Formula; Case; Method; Remark; Si-29 contact hyperfine constant [MHz]; b(²⁹Si) (A∥ = a + 2b) [MHz]
β-N4Si3; Ga_{Si} defect, charge 0, spin 1/2, about Cs symmetry, nucleus: Si with 4 N at 1.72 to 1.77 Å, 1.77 Å from the atom with the most spin, mean of 2 alike; HSE; the isotropic part lacks core polarization; 25.5; 0.20
Si; Ni_{Si} defect, charge -1, spin 1/2, about Cs symmetry, nucleus: Si with 4 Si at 2.36 to 2.39 Å, 3.86 Å from the atom with the most spin, mean of 2 alike; DD-PBE0 on HSE06 geometries; "not the lowest state that a search found; the ground state is unsure; the isotropic part lacks core polarization"; 3.94; 0.45